Calculated properties

ωB97M-V/SMD//B3LYP-D4 gives the intermediate in the aqueous oxidation of the Si-H bond of Si(OH)3-H by H2O2 (3 further explicit waters, etchant at 1 mol/L, multistep oxidation; at this point: adduct) a Wiberg bond index of the Si–H bond to the leaving group of 0.81, an IAO charge on the central Si atom of 1.63 e and an IAO partial charge of the leaving hydrogen atom of -0.26 e.
ωB97M-V/SMD//B3LYP-D4 gives the second transition state in the aqueous cleavage of the Si-H bond of SiH(SiH3)2-H (a cluster model of silicon) by HF2⁻ (4 further explicit waters, etchant at 1 mol/L, associative path; at this point: Si-H breaks and H transfer) a Wiberg bond index of the Si–H bond to the leaving group of 0.30, an IAO charge on the central Si atom of 0.59 e and an IAO partial charge of the leaving hydrogen atom of -0.27 e.